Computed values

zinc-blende SiC, pair made of a boron substitutional on carbon and a phosphorus substitutional on silicon, 3C polytype, charge +1, spin 1/2, about Cs symmetry, nucleus: Si with 3 C at 1.89 Å and 1 B at 1.95 Å, 1.95 Å from the atom with the most spin / HSE06 hybrid DFT (remark: probably depends on the cell's size; the isotropic part lacks core polarization) / isotropic hyperfine interaction with the ²⁹Si nucleus: 19.9 MHz / axial spin-dipolar term b of the ²⁹Si A-tensor (A∥ = a_iso + 2b): 0.55 MHz
diamond cubic Si, pair made of substitutional gold and substitutional antimony, charge +1, spin 1/2, about Cs symmetry, nucleus: Si with 4 Si at 2.35 to 2.36 Å, 3.77 Å from the atom with the most spin, mean of 2 alike / r2SCAN on HSE06 geometries (remark: the ground state is unsure; the isotropic part lacks core polarization) / isotropic hyperfine interaction with the ²⁹Si nucleus: -21.3 MHz / axial spin-dipolar term b of the ²⁹Si A-tensor (A∥ = a_iso + 2b): -4.55 MHz
β-Si3N4 (#176), vanadium substitutional on silicon, charge -2, spin 3/2, about Cs symmetry, nucleus: Si with 4 N at 1.64 to 1.75 Å, 3.14 Å from the atom with the most spin / DD-PBE0 on HSE06 geometries (remark: the isotropic part lacks core polarization) / isotropic hyperfine interaction with the ²⁹Si nucleus: -6.57 MHz / axial spin-dipolar term b of the ²⁹Si A-tensor (A∥ = a_iso + 2b): 0.48 MHz
zinc-blende SiGe (#216), pair made of fluorine at an interstitial site and oxygen at an interstitial site, an ordered alloy, charge 0, spin 1/2, about Cs symmetry, nucleus: Si with 4 Ge at 2.39 to 2.40 Å, 5.95 Å from the atom with the most spin / r2SCAN on HSE06 geometries (remark: this charge is never the stable one; sensitive to the k-mesh; the isotropic part lacks core polarization) / isotropic hyperfine interaction with the ²⁹Si nucleus: -18.8 MHz / axial spin-dipolar term b of the ²⁹Si A-tensor (A∥ = a_iso + 2b): -2.40 MHz
zircon-type HfSiO4, pair made of a lanthanum substitutional on hafnium and a lanthanum substitutional on hafnium, charge -1, spin 1/2, about C2h symmetry, nucleus: Si with 4 O at 1.60 to 1.61 Å, 1.61 Å from the atom with the most spin, mean of 2 alike / DD-PBE0 on HSE06 geometries (remark: the isotropic part lacks core polarization) / isotropic hyperfine interaction with the ²⁹Si nucleus: 15.4 MHz / axial spin-dipolar term b of the ²⁹Si A-tensor (A∥ = a_iso + 2b): -0.47 MHz
Si2N2O (#36), manganese substitutional on silicon, charge -2, spin 5/2, about C1 symmetry, nucleus: Si with 1 O at 1.64 Å and 3 N at 1.65 to 1.75 Å, 3.07 Å from the atom with the most spin / PBEsol on HSE06 geometries (remark: the isotropic part lacks core polarization) / isotropic hyperfine interaction with the ²⁹Si nucleus: -4.09 MHz / axial spin-dipolar term b of the ²⁹Si A-tensor (A∥ = a_iso + 2b): -0.49 MHz
diamond-cubic Ge (#227), pair made of substitutional sulfur and substitutional silicon, at the measured lattice, charge +1, spin 1/2, about Cs symmetry, nucleus: Si with 1 S at 2.26 Å and 3 Ge at 2.39 to 2.43 Å, part of the defect, 4.2 Å from the atom with the most spin / PBEsol on HSE06 geometries (remark: the isotropic part lacks core polarization) / isotropic hyperfine interaction with the ²⁹Si nucleus: -6.54 MHz / axial spin-dipolar term b of the ²⁹Si A-tensor (A∥ = a_iso + 2b): -3.55 MHz
wurtzite AlN (P63mc), Ca on Al's site next to Si on Al's site, charge +1, spin 1/2, about C1 symmetry, nucleus: Si with 4 N at 1.72 to 1.79 Å, part of the defect, 5.26 Å from the atom with the most spin / HSE06 hybrid DFT (remark: the isotropic part lacks core polarization) / isotropic hyperfine interaction with the ²⁹Si nucleus: 0.01 MHz / axial spin-dipolar term b of the ²⁹Si A-tensor (A∥ = a_iso + 2b): -0.11 MHz
alpha-quartz SiO2 (#154), pair made of a carbon substitutional on oxygen and potassium at an interstitial site, charge +1, spin 1, about C1 symmetry, nucleus: Si with 4 O at 1.61 to 1.62 Å, 4.32 Å from the atom with the most spin / HSE06 hybrid DFT (remark: the isotropic part lacks core polarization) / isotropic hyperfine interaction with the ²⁹Si nucleus: -3.90 MHz / axial spin-dipolar term b of the ²⁹Si A-tensor (A∥ = a_iso + 2b): -0.45 MHz
alpha-Al2O3, pair made of a carbon substitutional on oxygen and a silicon substitutional on aluminum, charge +1, spin 1, about C1 symmetry, nucleus: Si with 5 O at 1.78 to 1.92 Å and 1 C at 1.83 Å, part of the defect, 1.83 Å from the atom with the most spin / HSE06 hybrid DFT (remark: the isotropic part lacks core polarization) / isotropic hyperfine interaction with the ²⁹Si nucleus: 35.3 MHz / axial spin-dipolar term b of the ²⁹Si A-tensor (A∥ = a_iso + 2b): -0.61 MHz
monoclinic HfO2, pair made of a silicon substitutional on hafnium and a strontium substitutional on hafnium, charge -1, spin 1/2, about C1 symmetry, nucleus: Si with 5 O at 1.67 to 1.84 Å, part of the defect, 3.0 Å from the atom with the most spin / PBEsol on HSE06 geometries (remark: this charge is never the stable one; the isotropic part lacks core polarization) / isotropic hyperfine interaction with the ²⁹Si nucleus: 17.0 MHz / axial spin-dipolar term b of the ²⁹Si A-tensor (A∥ = a_iso + 2b): -0.49 MHz